clean alpha-Al₂O₃ (0001), etch step Br2(g) → Br (on 1 Al) + Br (on 1 O), with the surface's O-Al formed (Br2 breaking its Br-Br bond), A_cell = 1.37 nm²; HSE06-D3(BJ)//r2SCAN+rVV10 (remark: not checked against measurements); E_act (adsorbed reactants → TS): 0.37 eV; ΔE‡ measured from the separated reactants: -0.37 eV; ΔE‡_rev: 0.33 eV
cassiterite (SnO₂), vacancy–antimony defect pair (Va_Sn–Sb_Sn), lowest-energy configuration for each charge state; DFT-HSE06 (remark: the supercell may bias an open shell's anisotropy; not checked against measurements); lowest diagonal component of the elastic dipole tensor in its principal axes, for charge state -2 and a Fermi level at the valence band edge (positive if it swells the crystal): 1.9 eV; elastic dipole P_mid (intermediate eigenvalue, positive for outward expansion of the crystal), charge -2, EF = VBM: 5.0 eV; P1 in the -2 charge state for EF = Ev (elastic dipole principal values ordered P1 ≥ P2 ≥ P3, positive for dilatation of the crystal): 10.4 eV
IrSi (space group Pnma), Ti dissolved, Δμi ≤ 0 and vacancy E_f ≥ 0 as the only bounds on the rich limits, no limits from other compounds; optB86b-vdW on r2SCAN geometries (remark: the same calculation in r2SCAN missed its lab check; this route is in doubt); Ir-rich equilibrium activation enthalpy of diffusion via V_Ir, with its most stable site as the zero of energy: 5.20 eV; activation energy for Ir-vacancy-mediated diffusion at equilibrium under Si-rich conditions, referenced to the most stable site: 3.10 eV
second intermediate in the NH₃-assisted hydrolysis of the Si–N bond of SiH(OH)₂-NHSiH₃ (silicon nitride cluster model) in aqueous solution, 3 further explicit waters, etchant at 1 mol/L, associative path; at this point: adduct; ωB97M-V/SMD//B3LYP-D4; Wiberg bond order between the central Si and the leaving N: 0.31; IAO net charge q(Si) of the central atom: 1.61 e; leaving-nitrogen IAO charge: -0.94 e
zircon-type HfSiO₄, hydrogen–aluminum defect pair (Hᵢ–Al_Si), charge -1, spin 1/2, about C1 symmetry, nucleus: Si with 4 O at 1.63 to 1.64 Å, 1.95 Å from the atom with the most spin; r2SCAN on HSE06 geometries (remark: this charge is never the stable one; the isotropic part lacks core polarization); ²⁹Si Fermi contact term: 24.3 MHz; A_dip(²⁹Si) (A∥ = A_iso + 2A_dip): -1.50 MHz
the aqueous cleavage of the Si-Si bond of SiF3-Si(GeH3)3 (a cluster model of SiGe) by water, 3 further explicit waters, in pure water, associative path; LC-ωPBE-D3(BJ)/SMD//B3LYP-D4 (remark: this method missed its lab check; the change with temperature is unreliable); log10 of the per-bond transition state theory rate in s⁻¹ at 80 °C in pure H2O: -2.8; log10 of the per-bond transition state theory rate in s⁻¹ at 160 °C in pure H2O: -1.6
Ir(CH₂CHCH₂)₃* → Ir(CH₂CHCH₂)₂* + CH₂CHCH₂* on NH/Ir(111) (NH precoverage = 3.7 nm⁻²), slab cell with a surface area of 1.61 nm²; RPBE//rev-vdW-DF2 (remark: counts from the reactant's rearranged layer; the top may be too high, as its layer is in a higher form than the reactant's; the search may have missed a lower arrangement of the layer; DFT didn't follow the whole path; the saddle is mainly another motion than the bond's breaking; it binds differently on the clean surface; the clean surface's value is doubtful); coverage-induced shift of the transition-state energy from its clean-surface value, both relative to the gas phase: 0.69 eV
Ti₂AlC (space group P6₃/mmc), nitrogen trapped by the aluminum vacancy, N uptake from NH₃ with H₂ evolution, at a site bordered by 2 Al and 2 Ti, counting the cost of creating the vacancy by moving one Al to its elemental phase; PBEsol on rescaled r2SCAN geometries (remark: not checked against measurements); dissolution energy neglecting zero-point vibrations: 2.71 eV; solution energy with zero-point vibrational energy (ZPVE) evaluated at the r2SCAN level: 2.28 eV
α-cristobalite SiO₂(101) slab bearing 4.9 single silanols (≡Si-OH) per square nanometer of surface, band of the antisymmetric deformation of CH3 bonded to Ga (4 modes per cell) at the reacting site after the step O-SiMe3* + GaMe3 → O-GaMe2* + SiMe4 (earlier: SiMe3(NMe2) binds at O-H and loses NMe2 as HNMe2), 1.6 nm² per periodic cell; DFT-PBEsol (remark: such values missed their lab check in r2SCAN+rVV10; the product may have lower forms); intensity-weighted harmonic frequency ΣI_iω_i/ΣI_i: 1382 cm-1
an In dangling bond (backed by two As and one O) near the interface of HfO2 on In-terminated InAs(001), 0.3 Å into the InAs from interface 1, the upper cation-terminated (001) face of InAs against HfO2, total charge 0, reaction: In• + NH3 → In-NH2 + H; HISS (remark: one path at one site in one model; the released atom ends up bonded, not free; not checked against measurements); activation energy for the reverse reaction, Ea,r: 0.98 eV
Ga–P bond cleavage in Ga(OH)₂(H₂O)-PH₂ (a cluster model of GaP) by H₃PO₄ in aqueous solution, 1 M etchant, 6 more waters treated explicitly, bond from the metal to the incoming group forms first; B3LYP-D4/C-PCM (remark: this method missed its lab check; the metal has fewer neighbors than in many solids, so may react far more easily than its film; the metal may hold too few waters; ωB97M-V's barriers on metals are below measured ones); increase in Gibbs energy at 25 °C across the pair of points setting the barrier in ωB97M-V: 62.2 kJ mol⁻¹
scission of the Si-N bond of SiH(OH)₂-NHSiH₃ (a Si3N4 model cluster) by H₂PO₄⁻ in aqueous solution, plus 3 explicit H2O, etchant conc. 1 M, proceeding associatively; r2SCAN-D4/SMD//B3LYP-D4 (remark: this method missed its lab check; ωB97M-V's Si-N barriers are far below those from measured etch rates); Δ‡G at 25 °C (greatest increase from the reactants or any preceding local minimum): 56.4 kJ mol⁻¹; lg(k/s⁻¹) per bond from Eyring theory at 25 °C and c(etchant) = 1 mol/L: 2.9